Calculated properties

| crystal | system | method | remark | energy barrier for the domain wall to step through the defect in the easier direction [eV] | barrier to the wall stepping through the defect in the less favorable direction [eV] | ΔE_barrier for the DW to pass the defect, overall, easier direction [eV] | overall activation energy for the domain wall to cross the defect, harder direction [eV] | ΔE‡ for motion of the undefected domain wall, same area of wall [eV] |
|---|---|---|---|---|---|---|---|---|
| vacant O site at the 180° domain wall lying in the (010) plane of the polar o-phase (Pca2₁) of HfO₂ | with the tetragonal pattern reversed and the polar layers in register, which is locally Pbca, charge 0, defect at (0.25, 0.75, 0.25) of the non-polar parent's cell, 3-fold O site, one defect per 53 Å² of wall, wall moving with oxygen staying in its cation tetrahedron | HSE06 on r²SCAN+rVV10 geometries | not checked against measurements | 1.720 | 1.772 | 1.945 | 1.945 | 1.934 |